1. ordered HgTe$_{0.75}$S$_{0.25}$ in Pmn2$_{1}$, orthorhombic: r²SCAN+rVV10 volume 32.2 A^3/atom